First-principles data

| formula | symmetry | method | remark | electron band mass [m_0] |
|---|---|---|---|---|
| AlNaS2 | I-42d | TASK | - | 0.59 |
| Al3GaSb2As2 | Pmm2 | r²SCAN | doubtful | 0.13 |
| Rb2Sb2STe3 | P1 | TASK | - | 0.69 |
| CsKCa2Sb2 | P4mm | PBEsol | - | 0.60 |
| SnSr3O4 | Amm2 | PBEsol | - | 1.12 |
| Cs3Rb3Zn2HgTe3 | Imm2 | PBEsol | doubtful | 0.32 |
| MgLuNS | P4/mmm | WC | - | 0.29 |
| BaW2S6 | C2/m | PBEsol | - | 0.52 |
| Zn3Pb2STe4 | R3m | r²SCAN | - | 0.71 |
| NaYOS | R-3m | LDA | - | 0.39 |
| Al4AsSb3 | R3m | LDA | - | 0.09 |
| Pd2Rb4SeS3 | Cm | r²SCAN | doubtful | 0.78 |
| SnHfGe2O8 | Cmm2 | r²SCAN | - | 0.30 |
| Sr2MgS3 | P-3m1 | rev-vdW-DF2 | - | 0.43 |
| SnZr2S2Se4 | P3m1 | LDA | doubtful: the gap is so narrow that the bands may be inverted | 0.44 |
| InScY2N4 | Pmmm | LDA | - | 0.21 |